Simulation summary

- Mg3RhGa2 (space group Immm), ε_[100] = +2%, uniaxial: MACE-MPA-0 (machine-learned potential) (remark: doubtful: it relaxed to a cell whose proportions differ from the given one's by over 8%) cell volume per atom 18.4 A^3/atom